First-principles data

intermetallic Ca2AgIn8 [P4/mmm] | r²SCAN | B0 46 GPa
KSrNb2O6F [Immm] | r²SCAN | rate of change of the band gap with pressure 21.8 meV/GPa | theoretical hydrostatic deformation potential of the gap (dE_g/dlnV) -1.46 eV | theoretical derivative of the smallest direct gap with respect to ln V -0.92 eV | bulk modulus −V(∂P/∂V) 66.8 GPa
intermetallic Zr5Al [P-62m] | r²SCAN | theoretical energy band gap 0.0 eV
Na3MnSiO4(CO3) [P21/m] | r2SCAN+U | hole mass along the b-axis 4.1 m_e | hole effective mass along the a axis 46 m_e
cuspidine-type Nd4Ga2O9 | r²SCAN | enthalpy of formation -3.2 eV atom⁻¹
barium copper tantalum oxide Ba3CuTa2O9 [C2/m] | r2SCAN+U | ⟨q_Bader⟩(Ba) 1.60 e | ⟨q_Bader⟩(Cu) 1.28 e | ⟨q_Bader⟩(Ta) 2.94 e | ⟨q_Bader⟩(O) -1.33 e
CaPtAu [Imma] | r²SCAN | unscreened Drude plasma frequency ħω_p 3.85 eV | lowest bare plasma energy over all polarisations 3.61 eV | Q_LSP (−ε′/ε″) at 633 nm 0.47 | αs (opaque sample) 37 % | T_vis of a 10 nm film 29 % | bandwidth of hyperbolic dispersion 0.00 eV
intermetallic ScNi2Cu3 [P6/mmm] | r²SCAN | Vzz(Sc) 4.93 ×10²¹ V/m² | Sc quadrupolar asymmetry parameter ηQ 0.00 | unsigned quadrupole coupling constant (QCC) of Sc 26.2 MHz | highest-frequency Sc NQR line 5.62 MHz | Vzz(Ni) -0.54 ×10²¹ V/m² | Ni quadrupolar asymmetry parameter ηQ 0.00
intermetallic YPt3Al5 [Pnma] | r²SCAN | Fermi-level density of states g(EF) in the presence of SOC 0.32 per eV per atom | cohesive energy including spin-orbit coupling 5.26 eV atom⁻¹
Li2Cu3SbO8 [R-3] | r²SCAN | unsigned quadrupole coupling constant (QCC) of Cu 89.4 MHz | highest-frequency Cu NQR line 44.7 MHz | Vzz(Sb) -1.77 ×10²¹ V/m² | Sb quadrupolar asymmetry parameter ηQ 0.00 | unsigned quadrupole coupling constant (QCC) of Sb 23.3 MHz | highest-frequency Sb NQR line 6.98 MHz
PuCl2F2 [Cmmm] | HSE | theoretical lowest direct bandgap 3.09 eV
Pu3SeBr7 [P3m1] | r2SCAN+rVV10 shifted to the HSE06 gap | direct absorption edge (α = 1 μm⁻¹) 2.99 eV | theoretical onset energy in excess of the band gap Eg 0.06 eV | direct absorption edge (α = 10 μm⁻¹) 3.42 eV | absorption coefficient at 589 nm from direct transitions 0.00 per μm | ideal solar cell efficiency for a 0.5 μm thick absorber with direct absorption only 4.4 %
Na2LiAgCl4 [Imma] | r²SCAN | enthalpy of formation -1.7 eV atom⁻¹
intermetallic TiVAl2 [I4/mmm] | r²SCAN | perceptual lightness L* 78 | a* 0.00 | colour coordinate b* -1 | chroma in the CIE L*a*b* colour space 1
MgRh2CuB [P4/mmm] | r²SCAN | enthalpy of formation -0.4 eV atom⁻¹
lanthanum yttrium copper oxide La3YCu2O8 [P4mm] | HSE | theoretical energy band gap 2.2 eV